First-principles data

We ran r2SCAN meta-GGA on Ra3As2S8 (space group C2/c) and found that its density is 4.78 g/cm³, its ΔE vs. competing phases is -41 meV per atom and its atomization energy per atom is 3.88 eV atom⁻¹.

When FeBe2H6 (iron beryllium hydride) (space group P-31m) is calculated with r2SCAN meta-GGA, the density is 2.32 g/cm³, the ΔE vs. competing phases is 267 meV per atom and the atomization energy per atom is 2.73 eV atom⁻¹.

We ran GGA-PBE on the La-Co-Zn compound LaCoZn2 (space group Cmcm) and found that its density is 7.32 g/cm³, its atomization energy per atom is 3.13 eV atom⁻¹ and its total density of states (TDOS) at EF is 0.71 per eV per atom.

We ran GGA-PBEsol on CoPSe (space group Pmn21) and found that its density is 6.47 g/cm³ and its total density of states (TDOS) at EF is 0.22 per eV per atom. Experiment gives CoPSe (pyrite-type derivative, Pa-3) a density of 6.29 g/cm³ (298 K, high-pressure modification, X-ray density).

When Sr2MnReO6 double perovskite is calculated with r2SCAN meta-GGA, the density is 6.77 g/cm³, the ΔE vs. competing phases is 1 meV per atom, the atomization energy per atom is 5.64 eV atom⁻¹ and the total density of states (TDOS) at EF is 0.20 per eV per atom.

When Y2Rh2Sn (space group P4/mbm) is calculated with GGA-PBE, the density is 7.83 g/cm³, the ΔE vs. competing phases is 72 meV per atom, the atomization energy per atom is 5.40 eV atom⁻¹ and the total density of states (TDOS) at EF is 0.85 per eV per atom.

When the La-Cd-Pb compound La4CdPb (space group P-6m2) is calculated with r2SCAN meta-GGA, the density is 7.30 g/cm³, the atomization energy per atom is 3.71 eV atom⁻¹ and the total density of states (TDOS) at EF is 0.56 per eV per atom.

When the Co-Ga compound CoGa3 (space group P42/mnm) is calculated with r2SCAN meta-GGA, the density is 7.28 g/cm³, the ΔE vs. competing phases is -31 meV per atom, the atomization energy per atom is 3.50 eV atom⁻¹ and the total density of states (TDOS) at EF is 0.20 per eV per atom.